First-principles data

| compound | symmetry | system | theory | remark | result |
|---|---|---|---|---|---|
| fluorinated monoclinic HfO2(001), with 7.6 bridging F per nm² | - | surface Hf atom (bonded to 4 O and 2 F, and to O of the adsorbate; 1.1 Å below the adsorbate-free surface's top heavy atom) beside intact adsorbed CO2, coverage 0.95 per nm² | r2SCAN ΔSCF on r2SCAN+rVV10 geometries | its lab check passed, but had no case like this; one of several forms of this termination; the surface is metastable, as it has a lower form; its calibration, in a metal, may not carry over; less sure for a transition metal in a compound | core-level Hf 4f7/2 binding energy (from the vacuum level of the adsorbate-free surface, calibrated to one measured line) 22.80 eV |
| B1 MgO | - | nitrogen–titanium defect pair (N(O)–Ti(Mg)), in its lowest form at each charge | r²SCAN | the supercell may bias an open shell's anisotropy; not checked against measurements | slope of the formation energy with tensile biaxial strain in the (001) plane (charge 0, minimum over orientations) -81 meV/%; slope of the formation energy with tensile biaxial strain in the (001) plane (charge 0, maximum over orientations) -48 meV/%; slope of the formation energy with tensile strain under uniaxial stress along [110] (charge 0, minimum over orientations) -38 meV/%; slope of the formation energy with tensile strain under uniaxial stress along [110] (charge 0, maximum over orientations) -23 meV/% |
| gaseous In(CF3)3 | - | name: tris(trifluoromethyl)indium | binary-encounter-Bethe (BEB) theory on G0W0 levels//ωB97X-D3(BJ) | not checked against measurements | electron energy at the peak of the ionization cross section 116 eV |
| Co_i in amorphous Si4O5N2 | - | charge +2, Fermi level at mid-gap, mean over cells' lowest sites | HSE06 on r2SCAN geometries | not checked against measurements; a learned potential made the glass | solution energy (against a free Co atom) -0.97 eV |
| Si–Si oxidation by ClO⁻(aq) in silicon modeled as the SiH2F-SiH3 cluster | - | 3 further explicit waters, etchant at 1 mol/L, an alternative to the lowest path found, multistep oxidation | ωB97M-V/C-PCM//B3LYP-D4 | this method missed its lab check; only the oxidant's O transfer was searched, and its Cl transfer may be much faster | Gibbs energy barrier at 25 °C (largest rise from the reactants or any minimum reached first) 46.4 kJ/mol |
| 4H-SiC(11-20) with all other surface sites terminated by H | - | reaction SiH2(g) + CH3* → CH2(SiH3)* (insertion in a surface bond) at a surface Si atom, a neighbouring C bears H, 1.07 nm² cell | r2SCAN+rVV10 | charges from the smooth valence density | total Bader charge of the atoms that came from the gas (at the transition state) 0.47 e; total Bader charge of the atoms that came from the gas (with the products adsorbed) 1.33 e |
| gaseous AlF(OH) | - | name: fluoro(hydroxo)aluminium | G0W0@ωB97X-D3(BJ)//ωB97X-D3(BJ) | not checked against measurements | binding energy of occupied level 1 (counted from the highest, with levels of like energy grouped) 9.1 eV; binding energy of occupied level 2 (counted from the highest, with levels of like energy grouped) 12.6 eV; binding energy of occupied level 3 (counted from the highest, with levels of like energy grouped) 13.1 eV; binding energy of occupied level 4 (counted from the highest, with levels of like energy grouped) 13.6 eV; binding energy of occupied level 5 (counted from the highest, with levels of like energy grouped) 15.0 eV; binding energy of occupied level 6 (counted from the highest, with levels of like energy grouped) 16.2 eV |
| WSi2 | I4/mmm | Pd on Si's site, rich limits set by the pure elements or spontaneous vacancies, ignoring other compounds | RPBE on r2SCAN geometries | not checked against measurements; may not be converged with the cell's size | solution energy (W-rich, Pd from bulk Pd) 1.18 eV; solution energy (Si-rich, Pd from bulk Pd) 1.63 eV |
| amorphous In-Ga-Zn-O (In:Ga:Zn = 2:1:3) | - | O atom (bonded to 4 Zn; 3.42 Å from the defect) at an O vacancy (charge 0; the missing O was bonded to 2 In and 2 Zn; nearest metals In at 1.3 Å, Zn at 2.1 Å, In at 2.4 Å, Zn at 3.1 Å and Zn at 3.1 Å) | r²SCAN | not checked against measurements; a learned potential made the glass; with the core hole its sign may differ | initial-state O 1s binding-energy shift (relative to its element's mean in the defect-free film) 0.63 eV; initial-state O 1s binding-energy shift (relative to the same atom without the defect) 0.16 eV |
| cubic Y2O3 | Ia-3 | silicon–vacancy defect pair (Si(Y)–V(O)), charge 0, spin 1/2, on the Y site with 6 O at a mean 2.28 Å, about C1 symmetry, nucleus: O with 1 Si at 1.69 Å and 3 Y at 2.42 to 2.47 Å, 1.69 Å from the atom with the most spin | HSE06 | this charge is never the stable one | principal ¹⁷O hyperfine value (smallest in size) 2.21 MHz; principal ¹⁷O hyperfine value (middle in size) 2.42 MHz; principal ¹⁷O hyperfine value (largest in size) -19.5 MHz; core-polarization part of the isotropic ¹⁷O hyperfine coupling 5.52 MHz |
| gas-phase oxidative addition MoHCp(CO)2 + N2H4 → MoH(NH2)2Cp(CO)2 | - | - | ωB97X-D3(BJ) | - | reaction entropy at 298 K and 1 bar -165.6 J/(mol K); zero-point contribution to the reaction enthalpy -2.0 kJ/mol |
| amorphous In-Ga-Zn-O (In:Ga:Zn = 1:3:2) | - | Ga atom (with a share of the trapped electrons; neighbours O at 1.84, 1.90 and 2.18 Å; H at 1.84 Å; nearest metal Ga at 2.38 Å; 1.49 Å from the defect) at an O vacancy holding one H (charge -1; as H on metal; the missing O was bonded to 2 Ga and 1 Zn; nearest metals Ga at 1.5 Å, Ga at 1.7 Å, Zn at 2.3 Å, Ga at 3.2 Å and Ga at 3.3 Å) | HSE06 on r2SCAN geometries | such values missed their lab check; a learned potential made the glass; metals trap two of the electrons, and in HSE06 such forms are almost never as stable as charge +1; the sign means little, as η is near 1 | quadrupole coupling C_Q of ⁷¹Ga -22.2 MHz; field-gradient asymmetry η 0.95 |
| In2O3 with an amorphous structure | - | In atom (with a share of the trapped electrons; neighbours O at 2.03, 2.18 and 2.26 Å; nearest metal In at 2.77 Å; 2.91 Å from the defect) at interstitial H (charge -1; as a hydroxyl; nearest metals In at 2.7 Å, In at 2.8 Å, In at 2.9 Å, In at 3.2 Å and In at 3.7 Å) | HSE06 ΔSCF on r2SCAN geometries | not checked against measurements; a learned potential made the glass; metals trap two of the electrons, and in HSE06 such forms are almost never as stable as charge +1; without the cell's charged background, about 0.2 eV higher per unit of positive charge | core-level In 3d binding-energy shift (relative to its element's mean in the defect-free film) 0.18 eV |
| diffusion of the interstitial N along the coincidence interface of Si-terminated NiSi2(111) with N-terminated TiN(111) | - | matched at 7:12 surface cells, rotated by 10.9°, TiN strained by -2.8% and -2.8% | r²SCAN | this method missed its lab check; an idealized interface | migration barrier (along [-101]) 1.82 eV; migration barrier (along [1-21]) 1.82 eV; migration barrier in the easiest direction minus the bulk's 1.41 eV; migration barrier in the easiest direction minus the bulk's, plus the segregation energy -0.50 eV |
| a-GaZnO (Ga:Zn = 2:1) | - | O atom (bonded to 2 Ga and 1 Zn; 2.99 Å from the defect) at interstitial H (charge -1; as H on metal; nearest metals Ga at 1.6 Å, Zn at 2.5 Å, Zn at 3.0 Å, Zn at 3.1 Å and Zn at 3.2 Å) | LAK on r2SCAN geometries | such values missed their lab check; a learned potential made the glass; usually not the lowest form at this charge | quadrupole coupling C_Q of ¹⁷O 5.40 MHz |
| pyridine adsorbed on AlN(10-10), with one NH2 on each top Al and one H on each top N | - | coverage 1.08 per nm², intact | r2SCAN+rVV10 | - | net Bader charge on the adsorbate 0.00 e; vacuum level shift on adsorption -0.15 eV |